PBE+U predicts that Eu7TaSi4 in Pmn21, No. 31 has a net magnetization of 4.33 μB/atom. DFT-r2SCAN predicts that Fe3MnPtNi in P4mm, No. 99 has a net magnetization of 2.08 μB/atom. DFT-PBE predicts that Mg3TiNi2 in Fd-3m, No. 227 has a net magnetization of 0.00 μB/atom. PBE+U gives FeCo3P4O16 in Pm, No. 6 a net magnetization of 0.04 μB/atom. PBE+U predicts that Rb2Ni3Ge5O14 in P-1, No. 2 has a net magnetization of 0.25 μB/atom. RPBE gives LaAgCoGe2 in I-4m2, No. 119 (on the lattice of LaCuCoGe2) a net magnetization of 0.25 μB/atom. DFT-PBEsol gives Fe5Co4Pd in P4/mmm, No. 123 a net magnetization of 2.10 μB/atom. DFT-PBE gives antiperovskite Mn3PdN in Pm-3m, No. 221 (spins alternating (111) planes) (remark: doubtful) a net magnetization of 0.00 μB/atom.